Simulation summary

SnZnMo2V4 in Pmmm by DFT-r2SCAN -> D_calc 8.02 g cm⁻³, cohesive energy per atom 4.33 eV per atom, density of states at the Fermi energy 0.918 per eV per atom
PdCuCs3S4 in Cmc21 by DFT-HSE06 -> computed direct band gap 1.47 eV
GaCsO2 in C2/c by DFT-r2SCAN -> volume 21.6 Å^3/atom
PtRhRe in Pnma by DFT-r2SCAN -> volume 14.3 Å^3/atom